[DFT (r2SCAN)] HfCoSi [Pnma], (001) surface, ending in Hf over Si: tensile surface stress τ averaged over in-plane directions = 1.2 N/m
[DFT (r2SCAN)] ordered NiGe0.5Si0.5(010) surface [No. 31], Ge-terminated, with 2 Ni beneath: tensile surface stress τ averaged over in-plane directions = 2.9 N/m
[r2SCAN+rVV10] Tl-Bi compound TlBi2 [No. 191], (10-10) surface, terminated by half a layer of Tl, with Bi beneath: tensile surface stress τ averaged over in-plane directions = 0.1 N/m
[DFT (r2SCAN)] bismuth magnesium vanadium oxide (BiMgVO5) [No. 14], (10-2) surface, O-terminated, with BiO, O, V, Mg and O beneath: tensile surface stress τ averaged over in-plane directions = 0.9 N/m
[DFT (r2SCAN)] YBO2Se [Cmc21], (100) surface, ending in YBO2Se over YBO2Se: tensile surface stress τ averaged over in-plane directions = 0.5 N/m
[r2SCAN+rVV10] yttrium palladium telluride (Y6PdTe2) [No. 62], (101) surface, Y-terminated, with half a layer of Y, Pd, Y, Te and Y beneath: tensile surface stress τ averaged over in-plane directions = 0.5 N/m
[DFT (r2SCAN)] Co2Ni3Cu [P4/mmm], (101) surface, ending in CoNi over NiCu: tensile surface stress τ averaged over in-plane directions = 1.8 N/m
[r2SCAN+rVV10] strontium platinum antimonide (SrPtSb) [No. 187], (0001) surface, terminated by half a layer of Sr, with PtSb beneath: tensile surface stress τ averaged over in-plane directions = -0.1 N/m
[DFT (r2SCAN)] C54 TiGe2 [Fddd], (010) surface, ending in Ge over Ti: tensile surface stress τ averaged over in-plane directions = 0.8 N/m
[DFT (r2SCAN)] Sc-Pt-Cu-Ga compound Sc2PtCuGa4 [No. 38], (100) surface, terminated by half a layer of ScCu, with Ga beneath: tensile surface stress τ averaged over in-plane directions = 1.3 N/m
[DFT (r2SCAN)] ErNiSi3 [Cmmm], (010) surface, ending in 2 Si over Ni: tensile surface stress τ averaged over in-plane directions = 3.4 N/m
[DFT (r2SCAN)] Sr-Mg-Rh compound Sr3MgRh3 [No. 63], (010) surface, terminated by 2 Sr, with Rh beneath: tensile surface stress τ averaged over in-plane directions = 1.1 N/m